Simulation summary

We ran HSE06 on Nb substituting for Hf next to Y substituting for Hf in baddeleyite-type HfO<sub>2</sub> (charge -1, spin 1/2, about C1 symmetry, nucleus: Hf with 7 O at 2.04 to 2.24 Å, 3.4 Å from the atom with the most spin) (remark: hardly checked against measurements for such a metal; the isotropic part lacks core polarization) and found that its principal ¹⁷⁷Hf hyperfine value (smallest in size) is 16.9 MHz, its principal ¹⁷⁷Hf hyperfine value (middle in size) is 17.6 MHz and its principal ¹⁷⁷Hf hyperfine value (largest in size) is 18.4 MHz. When Hf substituting for Al next to a H interstitial defect in alpha-Al<sub>2</sub>O<sub>3</sub> (charge -1, spin 1/2, about C1 symmetry, nucleus: Hf with 1 H at 1.76 Å and 6 O at 2.07 to 2.21 Å, part of the defect and with the most spin) is calculated with HSE06 (remark: hardly checked against measurements for such a metal; the orbital term is left out, and may be large; the isotropic part lacks core polarization), the principal ¹⁷⁷Hf hyperfine value (smallest in size) is -55.4 MHz, the principal ¹⁷⁷Hf hyperfine value (middle in size) is -97.3 MHz and the principal ¹⁷⁷Hf hyperfine value (largest in size) is -118 MHz.